At the MEAM (force field) level, AlN (space group Fm-3m) (+2% biaxial strain in the (111) plane, other dimensions held) shows a ΔE vs. the undeformed cell of 14.51 meV/atom and an average in-plane normal stress (+ tensile, − compressive) of 12.80 GPa. According to PBEsol, HgZnTe2 (space group R3m) (+2.4% biaxial strain in the (0001) plane, other dimensions held) has a ΔE vs. the undeformed cell of 10.62 meV/atom and an average in-plane normal stress (+ tensile, − compressive) of 2.222 GPa. According to r2SCAN, In4Al2N4AsP (space group Cm) (+1% uniaxial strain along [010]) has a ΔE vs. the undeformed cell of 0.711 meV/atom and a uniaxial tensile stress (negative in compression) of 1.418 GPa. According to EAM (force field), Co3NiCu2 (space group Cm) (+2% uniaxial strain along [010]) has a ΔE vs. the undeformed cell of 2.236 meV/atom and a uniaxial tensile stress (negative in compression) of 2.987 GPa. According to SevenNet-l3i5+D3(BJ) (machine-learned potential), GeCrTe3 (space group R-3) (-1% biaxial strain in the (0001) plane) has a ΔE vs. the undeformed cell of 1.373 meV/atom and an average in-plane normal stress (+ tensile, − compressive) of -0.830 GPa. At the PBEsol level, InGa2Al2Sb5 (space group R3m) (+1.8% shear strain between [11-20] and [1-100]) shows a ΔE vs. the undeformed cell of 0.867 meV/atom and a shearing stress (τ) of 0.520 GPa. At the PET-MAD-S 1.6 (machine-learned potential) level, rutile TiO2 (-1.5% biaxial strain in the (001) plane) shows a ΔE vs. the undeformed cell of 5.443 meV/atom and an average in-plane normal stress (+ tensile, − compressive) of -5.737 GPa. According to MACE-MPA-0 (machine-learned potential), Ga3AlP3As (space group Cm) (-1.5% biaxial strain in the (010) plane) has a ΔE vs. the undeformed cell of 4.884 meV/atom and an average in-plane normal stress (+ tensile, − compressive) of -2.440 GPa.